DFT results

| Formula | Case | Method | Remark | Average Nb polar off-centering along a [Å] | Average b-axis polar displacement of niobium atoms [Å] | Average polar displacement of Nb along c [Å] |
|---|---|---|---|---|---|---|
| KNbO3 perovskite | (001) thin film at a biaxial misfit strain of +3%, Amm2 symmetry, a ≤ b in pseudocubic notation | PBEsol | not checked against measurements | 0.183 | 0.183 | 0.000 |